Nb4Co4Si7 (space group I4/mmm); DFT-r2SCAN; mass per unit volume: 6.92 g/cm³; decomposition energy ΔEd (compound minus competing phases): -38 meV/atom; atomization energy per atom: 5.79 eV per atom; Fermi-level density of states: 0.50 per eV per atom
CrVO4-type indium phosphate; DFT-r2SCAN; mass per unit volume: 4.78 g/cm³; decomposition energy ΔEd (compound minus competing phases): -60 meV/atom; atomization energy per atom: 5.11 eV per atom [experiment: density = 4.9 g/cm³]
sulvanite-type copper vanadium telluride; r2SCAN+rVV10; mass per unit volume: 6.23 g/cm³; decomposition energy ΔEd (compound minus competing phases): -28 meV/atom; atomization energy per atom: 3.68 eV per atom
orthorhombic Zn2BeO3 (space group No. 44); r2SCAN+rVV10; mass per unit volume: 5.29 g/cm³; decomposition energy ΔEd (compound minus competing phases): 60 meV/atom; atomization energy per atom: 4.69 eV per atom
LiScSi2 (space group Pnma); DFT-r2SCAN; mass per unit volume: 2.68 g/cm³; decomposition energy ΔEd (compound minus competing phases): 57 meV/atom; atomization energy per atom: 4.22 eV per atom; Fermi-level density of states: 0.45 per eV per atom
CdZn2S3 (space group Cc); r2SCAN+rVV10; mass per unit volume: 4.46 g/cm³; decomposition energy ΔEd (compound minus competing phases): 9 meV/atom; atomization energy per atom: 3.21 eV per atom
rhombohedral Rb3Au3P2 (space group No. 166); r2SCAN+rVV10; mass per unit volume: 6.68 g/cm³; decomposition energy ΔEd (compound minus competing phases): -51 meV/atom; atomization energy per atom: 3.18 eV per atom
orthorhombic Na4Zn3S5 (space group No. 62); DFT-r2SCAN; mass per unit volume: 3.15 g/cm³; decomposition energy ΔEd (compound minus competing phases): -5 meV/atom; atomization energy per atom: 3.11 eV per atom
orthorhombic ordered CdSe0.25S0.75 (space group No. 31); DFT-r2SCAN; mass per unit volume: 4.95 g/cm³; decomposition energy ΔEd (compound minus competing phases): 2 meV/atom; atomization energy per atom: 2.76 eV per atom
hexagonal Zr6CoSb2 (space group No. 189); DFT-r2SCAN; mass per unit volume: 7.38 g/cm³; decomposition energy ΔEd (compound minus competing phases): -34 meV/atom; atomization energy per atom: 5.49 eV per atom; Fermi-level density of states: 0.66 per eV per atom
Ca6ZrO8 (space group Fm-3m); DFT-r2SCAN; mass per unit volume: 3.51 g/cm³; decomposition energy ΔEd (compound minus competing phases): 16 meV/atom; atomization energy per atom: 6.06 eV per atom
orthorhombic MgNi4O6 (space group No. 63); DFT-r2SCAN; mass per unit volume: 5.90 g/cm³; decomposition energy ΔEd (compound minus competing phases): 70 meV/atom; atomization energy per atom: 4.81 eV per atom; Fermi-level density of states: 0.25 per eV per atom
ThMn2Si2 (space group I4/mmm); DFT-r2SCAN; mass per unit volume: 7.49 g/cm³; decomposition energy ΔEd (compound minus competing phases): -104 meV/atom; atomization energy per atom: 4.98 eV per atom; Fermi-level density of states: 0.36 per eV per atom
tetragonal BaTi2Nb2O6 (space group No. 123); DFT-r2SCAN; mass per unit volume: 6.19 g/cm³; decomposition energy ΔEd (compound minus competing phases): 18 meV/atom; atomization energy per atom: 6.63 eV per atom; Fermi-level density of states: 0.16 per eV per atom
ZnGeAsP (space group Cc); DFT-r2SCAN; mass per unit volume: 4.79 g/cm³; decomposition energy ΔEd (compound minus competing phases): 3 meV/atom; atomization energy per atom: 3.16 eV per atom
cubic Mn3SnH (space group No. 221); DFT-r2SCAN; mass per unit volume: 7.28 g/cm³; decomposition energy ΔEd (compound minus competing phases): -45 meV/atom; atomization energy per atom: 3.16 eV per atom; Fermi-level density of states: 0.29 per eV per atom
LiHg3 (space group P63/mmc); DFT-r2SCAN; mass per unit volume: 11.76 g/cm³; decomposition energy ΔEd (compound minus competing phases): 7 meV/atom; atomization energy per atom: 0.95 eV per atom; Fermi-level density of states: 0.27 per eV per atom
Ti3Au (space group Cmcm); DFT-r2SCAN; mass per unit volume: 8.34 g/cm³; decomposition energy ΔEd (compound minus competing phases): 100 meV/atom; atomization energy per atom: 4.66 eV per atom; Fermi-level density of states: 0.68 per eV per atom
tetragonal HfVSi (space group No. 129); DFT-r2SCAN; mass per unit volume: 9.00 g/cm³; decomposition energy ΔEd (compound minus competing phases): -85 meV/atom; atomization energy per atom: 6.02 eV per atom; Fermi-level density of states: 0.39 per eV per atom
antiperovskite Cr3GaN (space group Pm-3m); DFT-PBEsol; mass per unit volume: 7.40 g/cm³; decomposition energy ΔEd (compound minus competing phases): 14 meV/atom; Fermi-level density of states: 1.02 per eV per atom
SrCa2Si6 (space group C2/m); DFT-r2SCAN; mass per unit volume: 2.80 g/cm³; decomposition energy ΔEd (compound minus competing phases): 18 meV/atom; atomization energy per atom: 4.18 eV per atom; Fermi-level density of states: 0.16 per eV per atom
rhombohedral Sr2CuGa (space group No. 160); DFT-r2SCAN; mass per unit volume: 3.84 g/cm³; decomposition energy ΔEd (compound minus competing phases): 17 meV/atom; atomization energy per atom: 2.86 eV per atom; Fermi-level density of states: 0.58 per eV per atom
orthorhombic Sc2NiSi (space group No. 38); DFT-r2SCAN; mass per unit volume: 4.21 g/cm³; decomposition energy ΔEd (compound minus competing phases): 54 meV/atom; atomization energy per atom: 5.02 eV per atom; Fermi-level density of states: 0.52 per eV per atom
cubic Ce3Pt3Sb4 (space group No. 220); DFT-r2SCAN; mass per unit volume: 10.43 g/cm³; decomposition energy ΔEd (compound minus competing phases): -10 meV/atom; atomization energy per atom: 5.09 eV per atom